| Crystal | Space group | System | Theory | Remark | Result | measured |
|---|---|---|---|---|---|---|
| monoclinic YSc6InN8 | No. 12 | under biaxial strain of +2% in the (001) plane | DFT (r2SCAN) | - | longest In bond length in the first coordination shell 2.435 Å; relative change in the (001) interplanar spacing -1.066 % | - |
| SrRhIrGe2 | I-4m2 | +1.5% biaxial strain in the (110) plane | N12 | - | mean atomic volume 18.8 Å3/atom | - |
| orthorhombic Sr3ZnO4 | No. 38 | - | G0W0+BSE | - | median optical excitation energy 6.816 eV | - |
| C7H4Br2S | P21/m | - | rVV10 | - | mean atomic volume 13.8 Å3/atom | - |
| tetragonal Ge3ZrO8 | No. 111 | - | DFT (r2SCAN) | - | low-frequency dielectric constant 20.4 | - |
| Heusler Co2FeGa | - | - | PET-OMat-S (machine-learned potential) | - | G_Hill 85.51 GPa; aggregate Young's modulus Y (VRH) 223.4 GPa; single-crystal elastic constant C11 252.3 GPa; single-crystal elastic constant C12 162.5 GPa; single-crystal elastic constant C44 131.4 GPa; Poisson's ratio (Hill) 0.306 | - |
| Ru6Al5P | Immm | - | MS-PBEl | doubtful: it includes the strain energy of another functional's geometry | E_form -0.71 eV/atom | - |
| cubic Zn4GeSb3 | No. 221 | - | GAM | - | bulk modulus B_0 35 GPa | - |
| BaIn | I4/mmm | - | DFT (PBEsol) | - | calculated density 5.936 g/cc; mean NN distance 3.322 Å; cell parameter a 7.871 Å; lattice parameter c 9.109 Å; smallest separation between any indium atom and another atom 3.104 Å | - |
| CsKCa2P2 | P4mm | - | LDA+SOC | doubtful | average electron effective mass 0.30 m_0 | - |
| monoclinic Pt6Mn5Al | No. 12 | - | PBEsol+DMFT | not the ground state | largest local d moment surviving at long times in the paramagnet 3.753 Bohr magnetons; maximum instantaneous local moment of a d shell 3.881 Bohr magnetons | - |
| monoclinic Ta2O5 | No. 12 | - | HSE06+BSE | - | E_b^exc of the direct-exciton ground state 0.922 eV; energy of the lowest optically active exciton 3.956 eV; threshold energy for strong absorption (10 per micrometer) 3.819 eV; R(589 nm) 11.48 %; index of refraction at 589 nm 2.025 | Ta2O5 (phase not stated): refractive index = 2.24 (single crystal, at 514.5 nm) |